Relaxed structures from a DFT study of the aqueous cleavage of the Si-H bond of Si-H at a corner of a ten-atom cage cut from silicon and capped with H, as on a (111) face (a cluster model of silicon) by F⁻ with NH4⁺; 3 further explicit waters, its parts already together

They can include metastable forms and fragments. Learned potentials proposed many of the starting structures.

The reactants' complex (1 F, 26 H, 1 N, 3 O and 10 Si atoms, singlet), relaxed in B3LYP-D4 in a continuum of water:
41
pbc="F F F"
Si -0.104 0.042 -2.553
Si -2.333 0.407 -1.915
Si -2.794 2.7 -2.115
Si -1.35 3.927 -0.729
Si 0.883 3.497 -1.315
Si 1.33 1.202 -1.102
Si 0.977 0.555 1.126
Si -1.25 0.979 1.732
H -1.478 0.567 3.147
Si -2.635 -0.275 0.311
Si -1.707 3.269 1.495
F 1.458 -3.841 2.167
N 0.603 -3.373 -0.254
O 3.126 -2.303 -1.055
O 3.699 -2.66 1.607
O -0.454 -2.613 3.46
H 0.202 -1.415 -2.536
H 0.103 0.533 -3.944
H -3.246 -0.368 -2.806
H -4.207 2.973 -1.728
H -2.62 3.121 -3.533
H -1.634 5.385 -0.874
H 1.13 3.932 -2.719
H 1.791 4.277 -0.429
H 2.747 0.923 -1.482
H 1.271 -0.891 1.289
H 1.903 1.315 2.011
H -2.28 -1.718 0.44
H -4.063 -0.119 0.703
H -0.825 4.051 2.405
H -3.119 3.545 1.88
H 1.408 -2.896 -0.712
H -0.208 -2.747 -0.233
H 0.357 -4.217 -0.779
H 0.896 -3.621 0.743
H 3.416 -2.343 -0.108
H 3.268 -1.385 -1.328
H 2.844 -3.097 1.886
H 3.728 -1.825 2.098
H 0.278 -3.077 2.971
H -1.114 -2.415 2.781

The products' complex (1 F, 26 H, 1 N, 3 O and 10 Si atoms, singlet), relaxed in B3LYP-D4 in a continuum of water:
41
pbc="F F F"
Si -0.951 -3.308 -0.843
Si 0.209 -1.755 -2.161
Si -1.28 -0.662 -3.606
Si -3.015 0.339 -2.385
Si -4.085 -1.284 -1.075
Si -2.512 -2.126 0.443
Si -1.448 -0.329 1.532
Si -0.229 1.374 0.187
H 2.202 -2.819 2.916
Si 1.263 -0.2 -0.746
Si -2.169 2.029 -0.983
F 0.703 2.74 -0.619
N 2.089 0.616 3.136
O 4.241 1.148 1.441
O 3.257 3.257 0.019
O 0.172 2.099 1.694
H 0.022 -4.027 0.029
H -1.619 -4.332 -1.699
H 1.246 -2.457 -2.976
H -1.846 -1.635 -4.585
H -0.549 0.375 -4.389
H -3.993 0.942 -3.341
H -4.646 -2.367 -1.934
H -5.23 -0.653 -0.357
H -3.191 -3.069 1.385
H -2.533 0.297 2.361
H -0.562 -0.983 2.553
H 1.895 -0.984 0.358
H 2.391 0.408 -1.514
H -3.25 2.351 -0.001
H -1.997 3.254 -1.82
H 2.944 0.764 2.541
H 3.745 3.442 -0.798
H 2.271 0.919 4.097
H 1.839 -0.379 3.137
H 3.902 1.888 0.876
H 4.396 0.413 0.829
H 1.306 1.172 2.723
H 2.331 3.081 -0.268
H 0.63 2.949 1.595
H 2.051 -2.488 2.247

An intermediate (1 F, 26 H, 1 N, 3 O and 10 Si atoms, singlet), relaxed in B3LYP-D4 in a continuum of water:
41
pbc="F F F"
Si 2.984 -2.5 1.048
Si 2.48 -0.313 0.364
Si 2.026 1.024 2.239
Si 0.208 0.137 3.43
Si 0.724 -2.049 4.115
Si 1.17 -3.39 2.241
Si -0.716 -3.438 0.84
Si -1.207 -1.237 0.182
H -2.1 2.845 -1.773
Si 0.582 -0.302 -1.02
Si -1.703 0.078 2.064
F -2.547 -1.283 -0.802
N -0.28 3.026 -3.54
O -2.928 0.75 -2.856
O -0.655 3.735 0.092
O -0.896 0.465 -4.655
H 3.273 -3.349 -0.14
H 4.196 -2.485 1.914
H 3.629 0.26 -0.396
H 1.709 2.409 1.791
H 3.221 1.084 3.125
H -0.077 0.985 4.623
H -0.416 -2.62 4.885
H 1.919 -2.025 5.004
H 1.481 -4.782 2.677
H -1.886 -4.01 1.56
H -0.447 -4.272 -0.363
H 0.256 1.097 -1.392
H 0.82 -1.086 -2.263
H -2.84 -0.531 2.808
H -2.094 1.448 1.639
H -0.438 3.806 -4.186
H -0.332 2.12 -4.053
H -1.047 3.01 -2.774
H 0.643 3.129 -3.105
H -2.924 0.062 -2.17
H -2.624 1.588 -2.381
H 0.016 3.051 0.239
H -1.233 3.361 -0.638
H -1.645 0.451 -4.003
H -0.301 -0.247 -4.372

An intermediate (1 F, 26 H, 1 N, 3 O and 10 Si atoms, singlet), relaxed in B3LYP-D4 in a continuum of water:
41
pbc="F F F"
Si -1.306 -3.205 -2.977
Si -2.496 -1.193 -2.774
Si -3.798 -1.23 -0.824
Si -2.446 -1.664 1.042
Si -1.276 -3.67 0.719
Si 0.131 -3.388 -1.134
Si 1.304 -1.357 -0.916
Si 0.092 0.81 -0.622
H 1.44 1.452 -0.597
Si -0.983 0.606 -2.697
Si -0.879 0.058 1.379
F -0.641 2.522 -0.364
N 3.424 3.051 0.658
O 3.177 0.698 2.186
O 1.371 2.284 3.5
O 0.813 3.903 1.334
H -2.247 -4.36 -3.058
H -0.536 -3.178 -4.254
H -3.397 -1.024 -3.954
H -4.493 0.079 -0.656
H -4.855 -2.277 -0.936
H -3.314 -1.779 2.254
H -0.485 -3.968 1.949
H -2.219 -4.808 0.519
H 0.987 -4.605 -1.296
H 2.248 -1.587 0.236
H 2.226 -1.33 -2.104
H -1.723 1.832 -3.123
H 0.044 0.357 -3.754
H -1.543 1.131 2.178
H 0.181 -0.515 2.261
H 2.5 3.502 0.847
H 4.184 3.644 1.008
H 3.437 2.123 1.146
H 3.54 2.915 -0.352
H 2.748 -0.027 1.704
H 2.456 1.132 2.707
H 1.076 2.886 2.776
H 0.557 1.909 3.868
H 0.496 4.813 1.431
H 0.203 3.458 0.69
